Computed values

DFT-PBEsol run on tetragonal GaInZn₂Sr(100) surface (I4mm), 8.8 Å thick film finished: surface formation energy = 0.92 J/m^2
DFT (r2SCAN) run on tetragonal MoTa₃(101) surface (P4/nmm), 9.4 Å thick film finished: surface formation energy = 3.01 J/m^2
DFT (r2SCAN) run on monoclinic GaCdCuS₃(010) surface (Cm), 3.8 Å thick film finished: surface formation energy = 0.37 J/m^2
DFT (r2SCAN) run on orthorhombic BiGaO₄(100) surface (Cmmm), 9.9 Å thick film finished: surface formation energy = 1.60 J/m^2
MACE-MPA-0 (machine-learned potential) run on tetragonal YMg₂Sr(110) surface (P4/mmm), 13.9 Å thick film finished: surface formation energy = 0.58 J/m^2
hybrid DFT (HSE06) run on Ba3Pd2Ga2 (Immm), (100) surface, 8.7 Å film (remark: doubtful: it includes the strain energy of another functional's geometry) finished: surface formation energy = 0.56 J/m^2
EAM (force field) run on tetragonal CuNi₂Co(100) surface (I4/mmm), 7.0 Å thick film finished: surface formation energy = 1.82 J/m^2
WC run on scheelite strontium tungsten oxide(101) surface, 14.8 Å thick film (remark: doubtful: it includes the strain energy of another functional's geometry) finished: surface formation energy = 0.55 J/m^2
hybrid DFT (HSE06) run on trigonal Sn₇In₂(0001) surface (P-31m), 8.6 Å thick film (remark: doubtful: it includes the strain energy of another functional's geometry) finished: surface formation energy = 0.33 J/m^2
DFT (LDA) run on tetragonal Pt₄Fe(100) surface (I4/m), 12.2 Å thick film (remark: doubtful: it includes the strain energy of another functional's geometry) finished: surface formation energy = 2.77 J/m^2
vdW-DF-cx run on monoclinic Cr₂Sc₂CSi₂(100) surface (C2/m), 12.7 Å thick film (remark: doubtful: it includes the strain energy of another functional's geometry) finished: surface formation energy = 2.93 J/m^2
DFT-PBEsol run on Ba2Se3 (P-1), (010) surface, 14.7 Å film finished: surface formation energy = 0.48 J/m^2